{"formula": "ZrPbO3", "sg": "Amm2", "xc": "HSE06", "valence-band Nv*K* at the HSE06 level": 1.1, "mh* in the lightest direction (HSE06) [m₀]": 0.38, "HSE06-calculated hole mass mh along the highest-mass direction [m₀]": 1.02, "minimum vertical separation between the two highest valence bands near the VBM (HSE06) [eV]": 1.05, "assured HSE06 complexity factor for holes": 1.1, "assured hole DOS mass mdh calculated with the HSE06 hybrid functional [m₀]": 0.67}
{"formula": "ZrZnCl6", "sg": "P-31c", "xc": "HSE06", "calculated band gap Eg [eV]": 4.61}
{"formula": "MgCd3Se4", "sg": "P-43m", "xc": "DD-r2SCANH with spin-orbit coupling", "energy by which the lowest direct gap exceeds the band gap with the DD-r2SCANH functional [eV]": 0.00}
{"formula": "(C5H5NBr)(BF4)", "sg": "C2/c", "xc": "HSE06", "calculated smallest valence-to-conduction band separation at the same k-point [eV]": 4.88}
{"formula": "Mn2CaO4 marokite", "xc": "r2SCAN with the gap of HSE06, with independent particles", "Im(ñ) of the film at 248 nm": 0.56, "film RI at 248 nm": 2.51}
{"formula": "GaCu3", "sg": "Fm-3m", "xc": "r2SCAN", "V/N [Å3/atom]": 12.2}
{"formula": "Ho2O3", "sg": "C2/m", "xc": "r2SCAN+rVV10", "maximum M2 (longitudinal acoustic mode) [10⁻¹⁵ s³/kg]": 0.84, "max. Brillouin FOM (n⁷p²/ρv) [10⁻⁹ m² s/kg]": 53.9, "pressure dependence of the mean index of refraction d⟨n⟩/dP [10⁻³ per GPa]": 1.11, "largest stress-optical coefficient [per TPa]": 4.56}
{"formula": "Zr3N2", "sg": "R-3c", "xc": "r2SCAN", "crystal density [g/cm^3]": 6.93, "cohesive energy of the solid [eV per atom]": 6.91, "total density of states (TDOS) at EF [per eV per atom]": 0.38}
{"formula": "InGeSe", "sg": "R-3m", "xc": "r2SCAN+rVV10", "B0 [GPa]": 35}
{"formula": "(221)-oriented Rh3Cr surface", "sg": "Pm-3m", "xc": "r2SCAN", "work function Φ [eV]": 4.55}
{"formula": "Ti4LaN6", "sg": "Cmcm", "xc": "r2SCAN", "shear modulus of elasticity [GPa]": 147, "Young's modulus (Y) [GPa]": 364}
{"formula": "GaTa3C", "sg": "Cmcm", "xc": "r2SCAN", "V/N [Å3/atom]": 14.6}